Calculated properties

With r²SCAN, we obtain for Si0.64Zr0.25Al0.11O1.94 glass (remark: a learned potential made the glass) a static dielectric constant of 6.66.
With r²SCAN, we obtain for Ga28Ge31Te41 glass (remark: a learned potential made the glass) a static dielectric constant of 17.4.
Calculations on Si89B11 glass (at.%, mass density 2.267 g cm⁻³) with r²SCAN (remark: a learned potential made the glass) yield a static dielectric constant of 18.7.
With r²SCAN, we obtain for (Al2O3)0.513(Y2O3)0.257(SiO2)0.23 glass (remark: a learned potential made the glass) a static dielectric constant of 9.77.
Calculations on (GeO2)0.757(Ta2O5)0.081(ZnO)0.162 glass with r²SCAN (remark: a learned potential made the glass) yield a static dielectric constant of 8.42.
With r²SCAN, we obtain for amorphous Ta80Hf13Si7 oxide (remark: a learned potential made the glass) a static dielectric constant of 16.4.
Calculations on Ge23Si29Se24S24 glass with r²SCAN (remark: a learned potential made the glass) yield a static dielectric constant of 9.59.
Calculations on (Nb2O5)0.22(HfO2)0.415(ZrO2)0.366 glass with r²SCAN (remark: a learned potential made the glass) yield a static dielectric constant of 20.6.
With r²SCAN, we obtain for amorphous Hf27.1Al8.1O61.5N3.2 (remark: a learned potential made the glass) a static dielectric constant of 17.2.
Calculations on (Al2O3)0.37(MgO)0.63 glass with r²SCAN (remark: a learned potential made the glass) yield a static dielectric constant of 8.63.
With r²SCAN, we obtain for (SnO2)0.45(ZnO)0.4(WO3)0.15 glass (remark: a learned potential made the glass) a static dielectric constant of 15.8.
With r²SCAN, we obtain for amorphous Ti60La40 oxide (remark: a learned potential made the glass) a static dielectric constant of 25.5.
With r²SCAN, we obtain for (ZrO2)0.663(HfO2)0.25(Al2O3)0.087 glass (remark: a learned potential made the glass) a static dielectric constant of 20.6.
Calculations on amorphous Hf79La14Si7 oxide with r²SCAN (remark: a learned potential made the glass) yield a static dielectric constant of 18.0.
Calculations on (ZrO2)0.547(SrO)0.335(Y2O3)0.084(Al2O3)0.034 glass with r²SCAN (remark: a learned potential made the glass) yield a static dielectric constant of 18.1.
Calculations on Si37N34H29 glass (at.%, mass density 2.327 g cm⁻³) with r²SCAN (remark: a learned potential made the glass) yield a static dielectric constant of 6.76.
With r²SCAN, we obtain for (In2O3)0.342(ZnO)0.537(ZrO2)0.121 glass (remark: a learned potential made the glass) a static dielectric constant of 16.4.
With r²SCAN, we obtain for (HfO2)0.707(Al2O3)0.22(TiO2)0.073 glass (remark: a learned potential made the glass) a static dielectric constant of 15.2.
Calculations on (SnO2)0.837(In2O3)0.134(Ga2O3)0.029 glass with r²SCAN (remark: a learned potential made the glass) yield a static dielectric constant of 14.0.
Calculations on Ga15Ge9As20Te56 glass with r²SCAN (remark: a learned potential made the glass) yield a static dielectric constant of 20.2.
With r²SCAN, we obtain for Al0.43Ba0.39Si0.18O0.787N0.405 glass (remark: a learned potential made the glass) a static dielectric constant of 12.4.
With r²SCAN, we obtain for amorphous Zr61Sr39 oxide (remark: a learned potential made the glass) a static dielectric constant of 19.5.
With r²SCAN, we obtain for (Y2O3)0.403(ZrO2)0.561(Nb2O5)0.036 glass (remark: a learned potential made the glass) a static dielectric constant of 21.2.
Calculations on (SnO2)0.766(Ga2O3)0.143(HfO2)0.091 glass with r²SCAN (remark: a learned potential made the glass) yield a static dielectric constant of 14.5.
Calculations on Al0.59La0.26Hf0.1Y0.05O1.07N0.32 glass with r²SCAN (remark: a learned potential made the glass) yield a static dielectric constant of 15.4.
Calculations on (In2O3)0.637(Ga2O3)0.133(HfO2)0.23 glass with r²SCAN (remark: a learned potential made the glass) yield a static dielectric constant of 16.9.
With r²SCAN, we obtain for amorphous Ge19Se72S9 (remark: a learned potential made the glass) a static dielectric constant of 7.34.
Calculations on Si0.52La0.35Al0.13O0.936N0.55 glass with r²SCAN (remark: a learned potential made the glass) yield a static dielectric constant of 14.0.
Calculations on Ge15As7Se78 glass with r²SCAN (remark: a learned potential made the glass) yield a static dielectric constant of 7.92.
Calculations on amorphous Si88Ba6Ge6 oxide with r²SCAN (remark: a learned potential made the glass) yield a static dielectric constant of 4.67.
With r²SCAN, we obtain for (ZrO2)0.703(Al2O3)0.212(TeO2)0.085 glass (remark: a learned potential made the glass) a static dielectric constant of 17.9.
Calculations on (In2O3)0.439(SnO2)0.245(ZnO)0.201(GeO2)0.115 glass with r²SCAN (remark: a learned potential made the glass) yield a static dielectric constant of 16.6.